Within LDA (VWN), Ga2AlP2As [P-3m1] (at 6 GPa) is found to have a DOS near EF (about ±0.2 eV) of 0.410 states/eV per atom.
Within HSE06, Sr2RuAuSi2 [P-4m2] is found to have a DOS near EF (about ±0.2 eV) of 0.309 states/eV per atom.
TiTe3 [Cmcm] was studied in rVV10, where its DOS near EF (about ±0.2 eV) equals 0.381 states/eV per atom.
CaPtGaAl2 [I4mm] was studied in vdW-DF, where its DOS near EF (about ±0.2 eV) equals 0.419 states/eV per atom.